Calculated properties

formula	symmetry	case	theory	share of S s at the top of a free layer's filled states [%]	share of S p at the top of a free layer's filled states [%]	share of Sr s at the top of a free layer's filled states [%]	share of Sr d at the top of a free layer's filled states [%]	share of V s at the top of a free layer's filled states [%]	share of V d at the top of a free layer's filled states [%]
triclinic V₅La₄Pb₆Sr₂S₂₂	P-1	orbitals: La Pb S Sr V	r2SCAN+rVV10	0.00	71	0.00	1	0.00	0.00